DFT results

Q: What does r²SCAN give for cubic ruthenium (Fm-3m, No. 225) (in uniaxial strain normal to (111), lateral lattice held) (remark: run without spin, though a magnetic state lies lower at the highest stress; past the first instability in r2SCAN)?
A: The strain energy (at 24% tensile strain) is 834.9 meV/atom.

Task: estimate the r2SCAN with HSE06 band edges result for Rh on Zr's site in HfZrO4 (P21) (an ordered alloy).
Answer: lowest stable charge -5 e